formula	space group	theory	net magnetization [μB/atom]
ThGeS	P4/nmm, tetragonal	r2SCAN+rVV10	0.0